First-principles data

formula, symmetry, measured, theory, result
CuRb2F4, Cmce, -, DFT-r2SCAN, density 4.32 g/cc; decomposition energy ΔEd (compound minus competing phases) -28 meV/atom; cohesive energy (E_coh) 3.82 eV atom⁻¹
MnGdC2, Amm2, -, DFT-r2SCAN, density 7.50 g/cc; decomposition energy ΔEd (compound minus competing phases) -31 meV/atom; cohesive energy (E_coh) 5.95 eV atom⁻¹; electronic DOS g(EF) 0.28 per eV per atom
ZrPtGe, Pnma, -, DFT-HSE06, density 11.69 g/cc; decomposition energy ΔEd (compound minus competing phases) 30 meV/atom
WTaZrB6, P63/mmc, -, DFT-r2SCAN, density 10.32 g/cc; decomposition energy ΔEd (compound minus competing phases) 129 meV/atom; cohesive energy (E_coh) 7.13 eV atom⁻¹; electronic DOS g(EF) 0.35 per eV per atom
NiVAs, Pnma, -, DFT-r2SCAN, density 7.72 g/cc; cohesive energy (E_coh) 4.57 eV atom⁻¹; electronic DOS g(EF) 0.41 per eV per atom
Zr4Ta3C5H4, P-3m1, -, DFT-PBE, density 9.34 g/cc; decomposition energy ΔEd (compound minus competing phases) 12 meV/atom; cohesive energy (E_coh) 6.82 eV atom⁻¹; electronic DOS g(EF) 0.30 per eV per atom
LiMn2O4, P2/m, LiMn2O4 (Fd-3m): density = 4210 kg/m³ (298 K), r²SCAN+U, density 4.19 g/cc; decomposition energy ΔEd (compound minus competing phases) 48 meV/atom
MoNbTi, I4mm, -, DFT-r2SCAN, density 7.84 g/cc; decomposition energy ΔEd (compound minus competing phases) 21 meV/atom; cohesive energy (E_coh) 5.64 eV atom⁻¹; electronic DOS g(EF) 1.35 per eV per atom